DFT results

Formula; Case; Functional; Remark; ¹⁷O C_Q [MHz]; EFG asymmetry parameter η
InGaZnO4 in the amorphous state; "O atom (bonded to 3 In; 2.73 Å from the defect) at interstitial H (charge +1; as a hydroxyl; nearest metals Ga at 2.3 Å, In at 2.7 Å, In at 2.8 Å, Ga at 2.8 Å and In at 3.0 Å)"; r2SCAN meta-GGA; "such values missed their lab check; a learned potential made the glass"; 5.17; 0.20